Calculated properties

Within HSE, a neutral missing hafnium atom (site 2 of 2) in Hf2ZrN2 (R3m, no. 160) (35 atoms per supercell) (remark: doubtful: the average over energy may be far from the value at the Fermi level itself, and can even change the other way) is found to have a density of states within about 0.4 eV of the Fermi energy of 0.367 states/eV per atom.

Within r²SCAN, the neutral zinc self-interstitial in La5Zn3 (P4/mmm, no. 123) (32 atoms per supercell) is found to have a density of states within about 0.4 eV of the Fermi energy of 0.969 states/eV per atom.

Within DFT-LDA, HfTi2N2 (Immm) is found to have a density of states within about 0.2 eV of the Fermi energy of 0.394 states/eV per atom.

Within r²SCAN, a (11-20) film of HfZrBiSb (about 10 Å thick, with Pb for the outermost Bi) is found to have a calculated bandgap energy of 0.00 eV.

Within HSE, a neutral Se vacancy (site 4 of 4) in BaGe3Se4 (Pm) (32-atom cell, from the pure elements) is found to have a formation energy E_f of 2.47 eV.

Within vdW-DF3-opt2, Hf2Zr2SiC2 (Cmcm, no. 63) is found to have a calculated bandgap energy of 0.00 eV.

In2Te4S (C2/m) was studied in HSE06+D3, where its calculated bandgap energy equals 1.16 eV.

K2IrO4 (001) (C2/m, no. 12) (17.4 Å thick layer) was studied in DFT-LDA, where its vacuum work function equals 3.10 eV.

Within HSE, a (001) film of SrNi4P2 (about 9 Å thick (on the ordered crystal's own axes)) is found to have a calculated bandgap energy of 0.00 eV.

A (010) slab of AgIn5 (ca. 13 Å thick, outermost indium exchanged for lead) was studied in WC (remark: doubtful), where its density of states within about 0.2 eV of the Fermi energy equals 0.483 states/eV per atom.

Within PBEsol+SOC, Fe3Al (I4/mmm, no. 139) is found to have a magnetization M of 1.44 μB per atom. Experiment gives Fe3Al (Fm-3m) a saturation moment per atom of 1.3 μB.

Within HSE, ordered Ga0.4Al0.6P (11-20) (R3m, no. 160) (3.9 Å thick layer) is found to have a surface energy of 0.73 J m⁻².

Ni6In2N (111) (Fm-3m, no. 225) (13.0 Å thick layer) was studied in HSE (remark: doubtful: it includes the strain energy of another functional's geometry), where its surface energy equals 1.43 J m⁻².

LaIr2GeSi (100) (I4mm, no. 107) (8.3 Å thick layer) was studied in r²SCAN+SOC, where its density of states within about 0.2 eV of the Fermi energy equals 0.435 states/eV per atom.

Within HSE, a neutral missing nitrogen atom (site 6 of 8) in Ti3Mo4RuN8 (Cm, no. 8) (32-atom supercell, referenced to the pure elements) (remark: doubtful: it includes the strain energy of another functional's geometry) is found to have a formation energy E_f of 0.82 eV.

Within r²SCAN, Co7PdMn4Ga4 (Immm, no. 71) (two dopants in close proximity) (remark: doubtful: it includes the strain energy of another functional's geometry) is found to have a binding energy Eb of the defect pair (negative for attraction) of -0.161 eV.